First-principles data

compound & symmetry & method & result \\
\hline
Ni3Pt & Pmmn & DFT-r2SCAN & modulus of rigidity 74.5 GPa; Young's modulus 200 GPa; Poisson's ratio 0.35; density 13 g/cc; B 215 GPa; Ranganathan–Ostoja-Starzewski anisotropy index 0.52 \\
CuPt3Ba8 & R-3m & r2SCAN+rVV10 & mean Bader charge on barium atoms 0.84 e; mean Bader charge on platinum atoms -1.79 e; mean Bader charge on copper atoms -1.35 e \\
YKO2 & P63/mmc & r2SCAN+SOC & valence-band spin splitting 0.00 meV; valence-band spin-splitting constant 0.00 eV Å; SOC-induced conduction-band spin splitting 0.00 meV; spin-splitting coefficient α for conduction electrons 0.00 eV Å \\
ZrInNiTe3 & P21/m & r2SCAN+rVV10 & EFG Vzz (Ni) 3.72 ×10²¹ V/m²; asymmetry parameter η of the Ni EFG tensor 0.90; magnitude of e²qQ/h at the Ni site 14.6 MHz; frequency of the uppermost Ni NQR line 8.21 MHz; EFG Vzz (In) 3.38 ×10²¹ V/m²; asymmetry parameter η of the In EFG tensor 0.56 \\
TlAgPu2Cl8 & P2/m & r2SCAN+rVV10 & electron effective mass along b 33 m_0; electron m* at 9° relative to the a axis 42 m_0 \\
Sc8C3S4F & R-3m & DFT-r2SCAN & lightness in the CIE L*a*b* color space 62; a* (CIELAB colour) -8; CIELAB yellow-blue coordinate b* 1; C* value in CIELAB color space 8 \\
Pt3Ga2Sn & P21/m & DFT-r2SCAN & Fermi-level density of states g(EF) in the presence of SOC 0.27 per eV per atom \\
Nb3ZrC4 & Cmmm & DFT-r2SCAN & mean interband ε″ (800–2500 nm) 17 \\